According to r²SCAN+rVV10, BiBr3 (P-31m) has a theoretical widest gap near the Fermi level of 2.914 eV and a theoretical gap between filled and empty levels of 2.914 eV.
According to r²SCAN, a neutral vacant O site (Va(O)) in Mg2GeO4 (Fd-3m) (calculated in a cell of 28 atoms) has a theoretical widest gap near the Fermi level of 2.725 eV and a theoretical gap between filled and empty levels of 2.725 eV. As measured, Mg2GeO4 (spinel, Fd-3m) has an optical gap of 5.1 eV (film, spectroscopic ellipsometry).
At the PBE level, a sheet of Ge2PBr shows a theoretical widest gap near the Fermi level of 1.190 eV and a theoretical gap between filled and empty levels of 1.190 eV.
According to HSE06@PBE, Li incorporated on the Na sublattice (Li(Na)) in Na2MoO4 (I4_1/amd) (sublattice concentration 1/8) has a theoretical widest gap near the Fermi level of 6.236 eV and a theoretical gap between filled and empty levels of 6.236 eV. In experiments on undoped Na2MoO4 (Fd-3m), the optical gap is 4.57 eV (absorption edge from [F(R)hv]^2 plot, UV-Vis diffuse reflectance).